LAK predicts that monoclinic Mg2BN2Br (C2/c) (at 8 gigapascals) has a calculated band gap of 4.63 eV.

HSE06 hybrid DFT predicts that tetragonal Zn4Pd6TiHf (I4/mmm) has a calculated band gap of 0.00 eV.

HSE06 hybrid DFT predicts that CdSiN2 (I-42d) has a calculated band gap of 3.04 eV.

HSE06 hybrid DFT gives trigonal Ti2Zr3HfN6 (P-3m1) a calculated band gap of 0.00 eV.